Simulation summary

Task: estimate the GGA-PBEsol result for o-HfO2 (Pca21).
Answer: depth of the self-localised electron level obtained by solving the polaron equations 1.12 eV, maximum atomic displacement around the self-trapped electron 0.260 Å, √⟨r²⟩ of the electron polaron wavefunction 3.1 Å, electron self-trapping energy from the polaron equations 0.31 eV, self-trapped hole level depth from the polaron equations 1.79 eV and max. atomic displacement around the STH 0.17 Å